DFT results

tetragonal Ag2CuSnTe4 (I-42m), (100) surface plane, 15.3 Å film | HISS (remark: doubtful: it includes the strain energy of another functional's geometry) | surface formation energy 0.5 J/m²
rhombohedral calcium zirconium oxide (R-3), (0001) surface plane, 10.1 Å film | r2SCAN | surface formation energy 1.0 J/m²
Au2Sn3 (R-3c), (10-11) surface, 8.8 Å film | r2SCAN | surface formation energy 0.5 J/m²
orthorhombic Ni5GeAs2 (Immm), (001) surface plane, 5.6 Å film | r2SCAN+rVV10 | surface formation energy 1.5 J/m²
Ca2Cu2Ga (Immm), (100) surface, 6.3 Å film | PBEsol | surface formation energy 1.0 J/m²
tetragonal Zr2Ti2VN5 (I4mm), (110) surface plane, 8.7 Å film | PBEsol | surface formation energy 1.3 J/m²
orthorhombic TiNb2Mo3 (Amm2), (010) surface plane, 9.1 Å film | HISS+SOC (remark: doubtful: it includes the strain energy of another functional's geometry) | surface formation energy 2.8 J/m²
tetragonal Ta2NbW5 (I4/mmm), (100) surface plane, 6.8 Å film | HSE12s (remark: doubtful: it includes the strain energy of another functional's geometry) | surface formation energy 3.5 J/m²
V5GaGe2 (I4/mcm), (101) surface, 10.6 Å film | r2SCAN | surface formation energy 2.1 J/m²
monoclinic NiGeP3 (Cc), (010) surface plane, 15.8 Å film | r2SCAN | surface formation energy 0.8 J/m²
cubic MoMnAs (F-43m), (110) surface plane, 11.9 Å film | r2SCAN+rVV10 (remark: doubtful: it includes the strain energy of another functional's geometry) | surface formation energy 2.2 J/m²
rhombohedral KYTe2 (R-3m), (10-10) surface plane, 5.1 Å film | r2SCAN | surface formation energy 0.6 J/m²
monoclinic IrNi5 (C2/m), (100) surface plane, 15.0 Å film | PBEsol | surface formation energy 2.5 J/m²
orthorhombic ScFeCo2Sb2 (Pmn21), (010) surface plane, 8.2 Å film | r2SCAN (remark: doubtful) | surface formation energy 1.4 J/m²
tetragonal La3Fe2N3P2 (I4/mmm), (100) surface plane, 7.5 Å film | PBEsol | surface formation energy 1.8 J/m²
CsOsNO3 (Pnma), (010) surface, 7.3 Å film | r2SCAN | surface formation energy 0.1 J/m²
trigonal Rb2NaIrCl6 (P-3m1), (11-20) surface plane, 10.5 Å film | PET-OMAD-S+D3(BJ) (machine-learned potential) | surface formation energy 0.3 J/m²
tetragonal AgAl3 (P4/nmm), (100) surface plane, 5.7 Å film | r2SCAN | surface formation energy 0.8 J/m²
tetragonal Sc2RuPd (P4/mmm), (110) surface plane, 9.1 Å film | HSE06 (remark: doubtful: it includes the strain energy of another functional's geometry) | surface formation energy 1.9 J/m²
rhombohedral SrNiGe2 (R-3m), (11-20) surface plane, 4.0 Å film | HSE06 (remark: doubtful: it includes the strain energy of another functional's geometry) | surface formation energy 0.9 J/m²
tetragonal CaNi2Ga2 (I4/mmm), (100) surface plane, 4.1 Å film | PBEsol | surface formation energy 1.3 J/m²
BaYCuSe3 (P21/m), (010) surface, 4.1 Å film | HSE06 | surface formation energy 0.5 J/m²
KSnBr3 (Cmcm), (100) surface, 8.6 Å film | LDA (remark: doubtful: it includes the strain energy of another functional's geometry) | surface formation energy 0.3 J/m²
tetragonal Ag2In3 (P4/mbm), (100) surface plane, 7.5 Å film | vdW-DF-cx (remark: doubtful: it includes the strain energy of another functional's geometry) | surface formation energy 0.7 J/m²
BaCuZn2 (R3m), (11-20) surface, 4.3 Å film | PBEsol | surface formation energy 0.8 J/m²
TiTa4Nb5 (P4/mmm), (110) surface, 9.3 Å film | HSE06 (remark: doubtful: it includes the strain energy of another functional's geometry) | surface formation energy 2.3 J/m²
Zn2GaPN4 (I-4), (100) surface, 8.9 Å film | HSEsol (remark: doubtful: it includes the strain energy of another functional's geometry) | surface formation energy 3.1 J/m²
IrPdGe2 (Pmn21), (100) surface, 7.3 Å film | SevenNet-l3i5 (machine-learned potential) | surface formation energy 0.9 J/m²
rhombohedral GeHfO3 (R3m), (11-20) surface plane, 8.6 Å film | r2SCAN | surface formation energy 0.9 J/m²
orthorhombic Pb4SnSe5 (Immm), (100) surface plane, 6.4 Å film | AM05 (remark: doubtful: it includes the strain energy of another functional's geometry) | surface formation energy 0.5 J/m²
monoclinic Pt2Ni5Ga2 (C2/m), (110) surface plane, 13.5 Å film | BEEF-vdW (remark: doubtful: it includes the strain energy of another functional's geometry) | surface formation energy 1.9 J/m²
SrCa5Zn6 (Cmmm), (010) surface, 7.8 Å film | rev-vdW-DF2 (remark: doubtful: it includes the strain energy of another functional's geometry) | surface formation energy 0.8 J/m²